First-principles data

r2SCAN run on barium titanium tin oxide (Ba₂TiSnO₆) (space group P4/mmm), +0.75% uniaxial strain along [001] finished: calculated bandgap energy = 2.2 eV
LDA run on Kr (space group P6₃/mmc), +2% uniaxial strain along [1-100], other dimensions held finished: hole effective mass (harmonic mean over directions) = 1.545 m0